First-principles data

CsTa2O5F [Imma, orthorhombic] / hybrid DFT (HSE06) / calculated Eg (direct): 4.60 eV
Cd5Te4Cl2 [R3m, rhombohedral] / r2SCAN+rVV10 / calculated Eg (direct): 1.20 eV